Computed values

Rh(CH₃C(O)CHC(CH₂)O)(acac) dissociation to Rh(acac) + CH₃C(O)CHC(CH₂)O (all species adsorbed on Rh(100)) (acac: acetylacetonate) was studied in harmonic transition-state theory on RPBE//rev-vdW-DF2 (remark: DFT didn't follow the whole path), where its decadic logarithm of the forward rate coefficient in s⁻¹ at 200 °C equals 0.0, its decadic logarithm of the forward rate coefficient in s⁻¹ at 300 °C equals 2.4, its decadic logarithm of the forward rate coefficient in s⁻¹ at 400 °C equals 4.1 and its log₁₀(k_−1/s⁻¹), reverse step, per site with θ = 1 for each reacting adsorbate, T = 300 °C equals 1.8.
the reaction Ru(tmm)(CO)3* → Ru(CO)3* + tmm* on Ru(10-15) precovered with 8.9 NH per nm² (1.69 nm² cell, tmm: trimethylenemethane) was studied in harmonic transition-state theory on r²SCAN+rVV10//rev-vdW-DF2 (remark: the same calculation in rev-vdW-DF2 missed its lab check on clean surfaces' barriers; no saddle, as the path falls straight to the products; may be too fast, as any rise to the separated fragments isn't counted), where its decadic logarithm of the forward rate coefficient in s⁻¹ at 200 °C equals 13.0, its decadic logarithm of the forward rate coefficient in s⁻¹ at 300 °C equals 13.1, its decadic logarithm of the forward rate coefficient in s⁻¹ at 400 °C equals 13.1 and its log10 of the reactive sticking probability at 300 °C, assuming no blocking by the layer equals 0.0.
Within harmonic transition-state theory on rev-vdW-DF2, the elementary step CH₃OH* → CH₂OH* + H* on EtCp-covered Mo(110) (2.3 EtCp nm⁻²) (in-plane cell area 1.75 nm²) (remark: this method missed its lab check on clean surfaces' barriers) is found to have a decadic logarithm of the forward rate coefficient in s⁻¹ at 200 °C of 5.2, a decadic logarithm of the forward rate coefficient in s⁻¹ at 300 °C of 6.3, a decadic logarithm of the forward rate coefficient in s⁻¹ at 400 °C of 7.1 and a log₁₀(k_−1/s⁻¹), reverse step, per site with θ = 1 for each reacting adsorbate, T = 300 °C of 1.3.
Within harmonic transition-state theory on optB88-vdW//rev-vdW-DF2, the dissociation of adsorbed H₂O into adsorbed OH and H on the Ir(111) surface precovered with 1.9 MeCp ligands per nm² (in-plane cell area 1.61 nm²) (remark: the same calculation in rev-vdW-DF2 missed its lab check on clean surfaces' barriers) is found to have a decadic logarithm of the forward rate coefficient in s⁻¹ at 200 °C of 4.7, a decadic logarithm of the forward rate coefficient in s⁻¹ at 300 °C of 5.7, a decadic logarithm of the forward rate coefficient in s⁻¹ at 400 °C of 6.5 and a log₁₀(k_−1/s⁻¹), reverse step, per site with θ = 1 for each reacting adsorbate, T = 300 °C of 7.6.